Within GGA-PBE, PtPdGeSi [No. 31] (uniaxially strained by +1% along [001]) is found to have an electronic density of states near the Fermi level (within about 0.2 eV) of 0.251 states/eV per atom, an energy relative to the unstrained structure of 0.658 meV per atom and a uniaxial stress (tension positive) of 1.310 GPa.
Within GGA-PBE, Pt2Ni2SiGe3 [No. 6] (under uniaxial strain of +1% in the [001] direction, other dimensions fixed) is found to have an electronic density of states near the Fermi level (within about 0.2 eV) of 0.403 states/eV per atom, an energy relative to the unstrained structure of 0.968 meV per atom and a uniaxial stress (tension positive) of 1.828 GPa.